Formula; Case; Functional; Remark; Result
silicon (100) surface in the 2×1 reconstruction with one fluorine atom at each end of every dimer; "etch step Cl2(g) → Cl (on a further Si) + Cl (on a further Si), with the surface's Si-Si parted (the first reaction of Cl2 near the Si-Si back bond of (*Si)SiF3; once the site has reacted with 2 F2), 1.18 nm² supercell"; HSE06-D3(BJ)//r2SCAN+rVV10 with a ωB97M-V cluster correction; not checked against measurements; "ΔE_ads prior to reaction (< 0 when bound) -0.21 eV; E_rxn (product minus isolated reactants) -3.78 eV"
α-cristobalite SiO2(101) with 4.9 single silanols per nm²; reaction O-H* + P(NMe2)3 → O-P(NMe2)2* + HNMe2 (first ligand exchange), 1.63 nm² cell; RPBE//r2SCAN+rVV10; not checked against measurements; "adsorption energy of the reactant before it reacts (negative values mean binding) 0.08 eV; reaction energy after desorption of the gaseous product, relative to the separated reactants -0.50 eV; reaction energy at the most stable site found, from separated reactants to separated products -0.41 eV; E(adsorbed products) − E(separated reactants), before desorption -0.45 eV; product desorption energy -0.05 eV"